According to PET-OMAD-S (machine-learned potential), Ta2NbC3 [P-3m1] has a shear modulus (VRH average) of 148.1 GPa, an E_Hill of 380.7 GPa, a C11 of 484.9 GPa, a C12 of 178.4 GPa, a C13 of 224.5 GPa and a C33 of 431.7 GPa.
At the DFT-PBEsol level, Mg2PtS4 [Imma] shows a volume per atom of 19.7 Å³/atom.